Compound & System & Method & Height between the outermost atoms [Å] & Mean outward shift of the defect site's first shell of neighbours [Å] & Largest shift of a host atom [Å] \\
\hline
BiSbTe3 & neutral Bi vacancy in a sheet, 20-atom cell & DFT (PBEsol) & 7.725 & 0.032 & 1.814 \\